Formula; System; Functional; Remark; Most negative segregation energy among the sites, from the most stable site in bulk Cu (negative = attractive) [eV]
Al-doped Σ5 (310)[001] symmetric tilt grain boundary in fcc Cu; 1.24 solute atoms per nm²; DFT (r2SCAN); this method missed its lab check; -0.19